Computed values

The 11 non-hydroxyl O atoms (those within 4 Å of the defect) at interstitial H (charge -1; as a hydroxyl; nearest metals Ga at 2.3 Å, Ga at 2.4 Å, Ga at 3.0 Å, Ga at 3.0 Å and Ga at 3.1 Å) in a-InGaZnO<sub>4</sub> (low density, 5.53 g/cc) was studied in r2SCAN (remark: not checked against measurements; a learned potential made the glass; metals trap two of the electrons, and in HSE06 such forms are almost never as stable as charge +1; includes a lasting rearrangement of the glass; without the cell's charged background, about 0.2 eV higher per unit of positive charge), where its mean initial-state O 1s binding-energy shift (relative to the same atoms without the defect) equals 0.19 eV.